crystal; symmetry; method; remark; calculated energy band gap [eV]
ZrMnC (zirconium manganese carbide); P-62m, #189; r2SCAN meta-GGA; -; 0.00
Na3Cu(NO3)(P2O7)·3H2O; P21/m, #11; HSE06 hybrid DFT; -; 4.51
C7H4O2SZn; C2/c, #15; HSE06 hybrid DFT; -; 3.71
SrCaTi2O6; Cmcm; HSE06 hybrid DFT; -; 3.58
KGaF4 (potassium gallium fluoride); Cmcm, #63; HSE06 hybrid DFT; -; 7.96
Pb2MnWO6 (lead manganese tungsten oxide); Fm-3m, #225; HSE06 hybrid DFT; -; 2.49
Tl2NdSmSe4 (thallium neodymium samarium selenide); P2/m, #10; HSE06 hybrid DFT; 4f levels left out; 1.62
Sr3ZnIn2 intermetallic; Cmmm, #65; r2SCAN meta-GGA; -; 0.00